First-principles data

DFT-HSE06 predicts that Sr on the Hf site paired with a Cu interstitial defect (Sr_Hf–Cu_i) in monoclinic HfO2 (minimum-energy configuration at every charge state) (remark: not checked against measurements) has a change in formation energy at a hydrostatic volume change of -1.5% (charge +1, Fermi level at the valence band top) of 384 meV, a change in formation energy at a hydrostatic volume change of +1.5% (charge +1, Fermi level at the valence band top) of -396 meV, a change in formation energy at -2% biaxial strain in the (001) plane (charge +1, Fermi level at the valence band top) of 758 meV, a change in formation energy at +2% biaxial strain in the (001) plane (charge +1, Fermi level at the valence band top) of -798 meV, a change in formation energy at -1% strain under uniaxial stress along [100] (charge +1, Fermi level at the valence band top) of 188 meV and a change in formation energy at +1% strain under uniaxial stress along [100] (charge +1, Fermi level at the valence band top) of -197 meV.